Computed values

Q: What does PBEsol give for CsOsF6 (R-3m)?
A: The mean atomic volume is 18.8 Å³/atom.

Task: estimate the MS-B86bl result for ordered Ba0.5Ca0.5Au (P4/mmm).
Answer: formation energy -0.69 eV atom⁻¹

Q: What does PET-OMat-S (machine-learned potential) give for the Ag-Pt-Cu-Al compound Ag2PtCuAl2 (C2) (remark: without LO-TO splitting)?
A: The highest optical phonon frequency at Γ is 434 cm^-1.

Task: estimate the r2SCAN result for PtCuPTe2 (Cmc21).
Answer: electronic density of states near the Fermi level (within about 0.2 eV) 0.204 states/eV per atom